A two-dimensional crystal of Bi2Se2Te was studied in PBEsol, where its E_vac − E_VBM equals 6.06 eV.
A sheet of ZnSnS2 was studied in LDA (remark: doubtful), where its E_vac − E_VBM equals 5.81 eV.
A sheet of WSSe was studied in rSCAN (remark: doubtful), where its E_vac − E_VBM equals 6.04 eV.
Within PBEsol+SOC, a two-dimensional crystal of SnSSe (uniaxial strain εxx = +1.2%, x ∥ shortest lattice vector) (remark: doubtful) is found to have an E_vac − E_VBM of 6.31 eV.
Within PBEsol, a two-dimensional crystal of BiAsN2F2 is found to have an E_vac − E_VBM of 6.01 eV.
Within rSCAN, a two-dimensional crystal of MoO3 (biaxial strain ε∥ = +3%) is found to have an E_vac − E_VBM of 9.11 eV.
A sheet of GeS (+1% biaxial strain in its plane) was studied in PBE (remark: doubtful: it relaxed to a cell whose proportions differ from the given one's by over 8%), where its E_vac − E_VBM equals 5.15 eV.
A two-dimensional crystal of GaS (in the GaSe lattice) was studied in r²SCAN+D3(BJ), where its E_vac − E_VBM equals 6.29 eV.
Within HSE06, a sheet of ZrNBr (+1% biaxial strain in its plane) is found to have an E_vac − E_VBM of 6.95 eV.
A two-dimensional crystal of SnSiSSe3 was studied in PBEsol (remark: doubtful), where its E_vac − E_VBM equals 5.83 eV.
Within HSE06@PBE, a sheet of ZrSe2 is found to have an E_vac − E_VBM of 6.05 eV.
A two-dimensional crystal of ordered Cd0.5Zn0.5Cl2 (biaxial strain ε∥ = +2%) was studied in PW91, where its E_vac − E_VBM equals 7.99 eV.